amorphous Al2O3 on amorphous InGa3Zn2O8, O atom (bonded to 1 Ga at 1.84 Å and 2 Zn at 1.89 to 1.92 Å; 2.7 Å from the defect's centre; 1.4 Å into the amorphous InGa3Zn2O8 from the interface) at a Ga vacancy with added H (charge -2; 1.6 Å into the amorphous InGa3Zn2O8 from the interface) in a stack | hybrid DFT (HSE06) (remark: one small model of the interface; includes a wider rearrangement of the stack; atoms move off their sites) | intrinsic-atomic-orbital (IAO) charge of O (ground state): -1.13 e
non-crystalline Al₂O₃ layer over a non-crystalline In₃GaZn₂O₈ underlayer, O atom (bonded to 2 Al at 1.77 to 1.87 Å and 1 In at 2.16 Å; 2.4 Å from the defect's centre; 0.6 Å into the amorphous Al2O3 from the interface) at an O vacancy (charge 0; 0.4 Å into the amorphous Al2O3 from the interface) in a stack | hybrid DFT (HSE06) (remark: one small model of the interface) | intrinsic-atomic-orbital (IAO) charge of O (ground state): -0.94 e
SiO₂/Si(001) interface at a compressive biaxial strain of 1.5%, O atom (bonded to 2 Si at 1.61 to 1.63 Å with an angle of 140°; 1.6 Å from the defect's centre; 2.9 Å into the amorphous SiO2 from the interface) at a Si dangling bond (backed by three O) (charge 0; spin moment 1 μB; 3.3 Å into the amorphous SiO2 from the interface) in a stack | hybrid DFT (HSE06) (remark: one small model of the interface) | intrinsic-atomic-orbital (IAO) charge of O (ground state): -0.91 e
non-crystalline HfO₂ layer over a non-crystalline In₃GaZn₂O₈ underlayer, O atom (bonded to 1 H at 0.96 Å and 3 Hf at 2.12 to 2.73 Å; bonded to the added H; 1.6 Å into the amorphous HfO2 from the interface) at interstitial H (charge +1; 0.7 Å into the amorphous HfO2 from the interface) in a stack | hybrid DFT (HSE06) (remark: one small model of the interface) | intrinsic-atomic-orbital (IAO) charge of O (ground state): -0.75 e
(001)Ge/HfO₂ structure, O atom (bonded to 1 Ge at 1.77 Å and 2 Hf at 2.24 to 2.40 Å; 3.7 Å from the defect's centre; 0.8 Å into the amorphous HfO2 from the interface) at a Ge dangling bond (backed by three Ge) with added F (charge 0; at the interface) in a stack | hybrid DFT (HSE06) (remark: one small model of the interface) | intrinsic-atomic-orbital (IAO) charge of O (ground state): -0.84 e
orthorhombic Hf0.5Zr0.5O2(100) on amorphous SiO2, O atom (bonded to 2 Hf at 2.01 to 2.28 Å and 1 Zr at 2.09 Å; 3.2 Å from the defect's centre; 2.9 Å into the orthorhombic Hf0.5Zr0.5O2 from the interface) at an O vacancy (charge -2; 4.5 Å into the orthorhombic Hf0.5Zr0.5O2 from the interface) in a stack | hybrid DFT (HSE06) (remark: one small model of the interface; the alloy is an ordered stand-in) | intrinsic-atomic-orbital (IAO) charge of O (ground state): -0.76 e
bilayer model 2 of a-SiO₂ on top of a-InGaZnO₄, O atom (bonded to 2 Ga at 1.91 Å and 1 Sn at 2.02 Å; bonded to the added Sn; 4.0 Å into the amorphous InGaZnO4 from the interface) at Sn on Ga's site with added F (charge 0; 5.0 Å into the amorphous InGaZnO4 from the interface) in a stack | hybrid DFT (HSE06) (remark: one small model of the interface) | intrinsic-atomic-orbital (IAO) charge of O (ground state): -0.79 e
(001)Ge/Al₂O₃ structure, O atom (bonded to 2 Al at 1.80 to 1.96 Å and 1 Ge at 1.89 Å; 2.1 Å from the defect's centre; 1.8 Å into the amorphous Al2O3 from the interface) at a Ge dangling bond (backed by three Ge) with added F (charge 0; 0.4 Å into the amorphous Al2O3 from the interface) in a stack | hybrid DFT (HSE06) (remark: one small model of the interface; the defect has rebonded away from its first site) | intrinsic-atomic-orbital (IAO) charge of O (ground state): -0.82 e
amorphous Al2O3 on amorphous InGaZn4O7, added O atom (bonded to 2 Al at 1.80 to 1.86 Å and 1 Ga at 2.02 Å; 0.6 Å into the amorphous Al2O3 from the interface) at interstitial O (charge -2; 0.6 Å into the amorphous Al2O3 from the interface) in a stack | hybrid DFT (HSE06) (remark: one small model of the interface; includes a wider rearrangement of the stack) | intrinsic-atomic-orbital (IAO) charge of O (ground state): -0.89 e
non-crystalline HfO₂ layer over a non-crystalline InGaZn₄O₇ underlayer, O atom (bonded to 1 Ga at 1.83 Å and 2 Hf at 2.16 to 2.25 Å; 3.1 Å from the defect's centre; 0.8 Å into the amorphous HfO2 from the interface) at In on Hf's site (charge -1; 0.6 Å into the amorphous HfO2 from the interface) in a stack | hybrid DFT (HSE06) (remark: one small model of the interface) | intrinsic-atomic-orbital (IAO) charge of O (ground state): -0.82 e
non-crystalline Al₂O₃ layer over a non-crystalline InGaZnO₄ underlayer, O atom (bonded to 1 Al at 1.76 Å and 2 In at 2.00 to 2.15 Å; 4.5 Å from the defect's centre; 2.0 Å into the amorphous InGaZnO4 from the interface) at an O vacancy with added 2 Cl (charge +2; 1.2 Å into the amorphous InGaZnO4 from the interface) in a stack | hybrid DFT (HSE06) (remark: one small model of the interface; includes a wider rearrangement of the stack) | intrinsic-atomic-orbital (IAO) charge of O (ground state): -0.86 e
amorphous Al₂O₃ on cubic bixbyite In₂O₃(001), O atom (bonded to 1 H at 0.98 Å, 1 Fe at 2.18 Å and 2 In at 2.32 to 2.37 Å; bonded to the added H and Fe; 4.5 Å into the bixbyite In2O3 from the interface) at Fe on In's site with added H (charge +1; spin moment 5 μB; 3.8 Å into the bixbyite In2O3 from the interface) in a stack | hybrid DFT (HSE06) (remark: one small model of the interface) | intrinsic-atomic-orbital (IAO) charge of O (ground state): -0.83 e